According to GW (G0W0 from PBE), InAl<sub>2</sub>As<sub>2</sub>Sb in Cm, #8 has a theoretical bandgap energy of 1.27 eV.